PBE gives a (100)-oriented surface of SrPdZnSi<sub>2</sub> [I-4m2, no. 119] (8.5 Å film) a surface energy γ of 0.99 J m-2. rev-vdW-DF2 predicts that a film with its surfaces parallel to the (110) planes of lead sulfide (PbS) (about 8 Å thick, with Zn for the outermost Pb) has an IP of 5.76 eV.